[DFT-HSE06] hexagonal lanthana, Ni replacing La (NiLa), charge -2, spin 1/2, about C1 symmetry, nucleus: La with 7 O at 2.37 to 2.74 Å and 1 Ni at 3.00 Å, 3.0 Å from the atom with the most spin (remark: hardly checked against measurements for such a metal; the isotropic part lacks core polarization): isotropic hyperfine constant a_iso of ¹³⁹La = -6.35 MHz, b(¹³⁹La) (A∥ = a_iso + 2b) = -0.69 MHz